Computed values

bare (-111)-oriented monoclinic HfO<sub>2</sub> surface, one impact of a neutral 50 eV Xe atom, incident along the normal, aimed at a point 0.1 Å from the highest Hf atom, on a line that passes 1.69 Å from O at the top and 0.10 Å from Hf 0.9 Å below the top, slab at 0 K, depths below the host's highest atom, negative above it by r²SCAN molecular dynamics (remark: one trajectory, not a mean) → instantaneous depth of the bombarding particle 45.4 fs into the trajectory -0.56 Å, instantaneous depth of the bombarding particle 81.2 fs into the trajectory -1.13 Å, instantaneous depth of the bombarding particle 110.9 fs into the trajectory -1.76 Å, instantaneous depth of the bombarding particle 139.2 fs into the trajectory -2.38 Å, instantaneous depth of the bombarding particle 167.8 fs into the trajectory -3.00 Å